{"compound": "CsPaI₆", "space_group": "R3̄m", "method": "r2SCAN+rVV10", "VB1–VB2 splitting [eV]": 0.70}